monoclinic SrGeN2 (space group P2_1/c) by r2SCAN -> cell volume per atom 15 A^3/atom
MgNi (space group P4/mmm) by r2SCAN -> cell volume per atom 14 A^3/atom